| crystal | symmetry | experiment | functional | enthalpy of formation [eV/atom] |
|---|---|---|---|---|
| monoclinic iron(III) oxide | #12 | Fe2O3 (hematite, R-3c): formation enthalpy = -196.5 kcal/mol (298 K) | r²SCAN+U | -1.65 |